Cd4Te3Se (space group Pmm2) by r2SCAN+rVV10 => formation energy -0.56 eV per atom